Computed values

r2SCAN meta-GGA run on B₄IrRh₅ (C2/m) finished: spectral reflectance R(λ) at 450 nm = 45 %, spectral reflectance R(λ) at 550 nm = 51 %, spectral reflectance R(λ) at 633 nm = 58 %, spectral reflectance R(λ) at 650 nm = 59 %
r2SCAN shifted to the HSE06 gap run on Bi₂Li₃NpSe₆ (C2/m) finished: calculated onset energy in excess of the band gap E_g = 0.35 eV, photon energy at which the direct absorption coefficient reaches 10 μm⁻¹ = 3.36 eV, α at 589 nm (direct transitions only) = 0.00 per μm, photovoltaic efficiency limit of a 0.5 μm film from direct optical transitions = 10.7 %